| formula | space group | system | functional | result |
|---|---|---|---|---|
| ZnSiP2 | R3m | O substituting for P (next to 1 Si and 3 Zn), 1 in 14 | PBEsol | unit-cell edge length a 3.730 Å; unit-cell parameter c 18.21 Å; mean dopant-site bond length (CN = 4) 2.047 Å; ΔV_atom/V_atom -3.342 % |
| MoSeTe | P-6m2, no. 187 | Bi(Te), 1 out of 8 | PBE+D3(BJ) | unit-cell edge length a 3.361 Å; unit-cell parameter c 13.36 Å; mean dopant-site bond length (CN = 3) 2.873 Å; ΔV_atom/V_atom -0.176 % |